Calculated properties

Compound, Symmetry, Case, Functional, Remark, Result
orthorhombic BaCuP2Sr, "Cmc21, orthorhombic", -1% biaxial strain parallel to (001), DFT-HSE06, -, DOS within ~0.2 eV of EF 0.381 states/eV per atom
tetragonal CHN, "I4mm, tetragonal", 1 GPa, r2SCAN+D3(BJ), -, computed minimum direct energy gap 6.912 eV
rhombohedral Ge2Si7Sn5, "R3m, rhombohedral", -1.6% biaxial strain parallel to (10-10), DFT-r2SCAN, -, atomic volume 25 Å^3/atom
triclinic C10H8N2O2Se, "P-1, triclinic", -, HSE06+D3(BJ), -, heat of formation 0.0 eV atom⁻¹
MgHg2Cd2Te5, R3m, on the lattice of MgHg2Zn2Te5, DFT-HSE06, -, computed minimum direct energy gap 1.106 eV
trigonal Hf3N6SbTa2, "P3m1, trigonal", fixed Hf3Ta2WN6 cell, DFT-HSE06, -, DOS within ~0.4 eV of EF 0.175 states/eV per atom
LiTaOsSn, F-43m, -, optB88-vdW, -, computed minimum direct energy gap 1.539 eV
Pb2CdBi2, I4/mmm, -, DFT-PBEsol, without LO-TO splitting, ω_max(Γ) 98 cm⁻¹
LaZn2GeC, Cmcm, -, DFT-PBEsol, -, heat of formation -0.1 eV atom⁻¹
tetragonal Ba6Bi3O2, "I4/mmm, tetragonal", -, DFT-HSE06, -, heat of formation -1.6 eV atom⁻¹
orthorhombic AlCdF5, "Immm, orthorhombic", -, rSCAN, doubtful: it includes the strain energy of another functional's geometry, heat of formation -3.3 eV atom⁻¹
tetragonal Ce2Pt4Sn3Zn, "P-4m2, tetragonal", -, DFT-r2SCAN, -, DOS within ~0.2 eV of EF 1.812 states/eV per atom; spin polarisation in the vicinity of the Fermi level 69.18 %; maximum spin magnetic moment on a single atom 0.774 μ_B